Computed values

## Bi14Mo5O36 (C2)
r²SCAN results
magnetic moment: 0.00 μB/atom

## RaSi2S5 (Fd-3m)
r²SCAN results
magnetic moment: 0.00 μB/atom

## Re₃Mo₃InTe₆Se₂ (R3, No. 146)
HSE06 results
calculated E_g^dir: 1.14 eV
calculated E_g (with SOC): 1.02 eV

## WO₃ (Cc, No. 9), (20-1)-oriented surface, on: cation
r2SCAN+U results
adsorption energy of H₂O at a cation site: -1.51 eV
adsorption energy of NH₃ at a cation site: -1.86 eV
E_ads(H₂O) − E_ads(NH₃) on a metal or metalloid ion: 0.36 eV

## Pd₁₂Cu₄Se₃S₄ (I-43m, No. 217)
HSE06 results
calculated energy band gap: 0.00 eV

## Sn₂Be₁₅Ge₁₅N₃₂ (P1, No. 1)
r2SCANh results
magnetic moment: 0.00 μB/atom

## Mg₅TeSe₄ (R-3m, No. 166)
r²SCAN results
D_calc: 4.34 g/cm^3
E_coh: 3.44 eV atom⁻¹

## Ga₄CuLi₂ (P4/mmm, No. 123), (102)-oriented surface
r²SCAN results
surface formation energy: 0.75 J/m2

## Mo₃HgK₄O₁₂ (C2/c, No. 15)
r²SCAN results
magnetic moment: 0.00 μB/atom

## HgPb₇Cs₈Br₂₄ (P-1, No. 2)
r2SCAN+rVV10 results
G-modulus: 6 GPa
elastic modulus (E): 18 GPa

## Ca3Fe2Hf2SiO12 (I41/acd)
a search for hops corrected in HSE06 (with a learned potential, which alone relaxed some or all structures) results
HSE06-calculated migration energy E_m of H_i along the easiest route: 0.89 eV

## Ti₄Sr₃BaO₁₂ (P4/mmm, No. 123)
HSE06 results
mean atomic volume: 12.0 A^3/atom

## RaBaO₄ (Pnma, No. 62)
HSE06 results
calculated E_g^dir: 4.58 eV

## TiSi₃₉C₄₀ (Cm, No. 8)
r²SCAN results
magnetic moment: 0.00 μB/atom

## Sc6Hf3Ge2C6 (C2/m)
r²SCAN results
magnetic moment: 0.00 μB/atom

## Pd₆ScCa (P4/mmm, No. 123)
r²SCAN results
ΔH_f: -0.69 eV atom⁻¹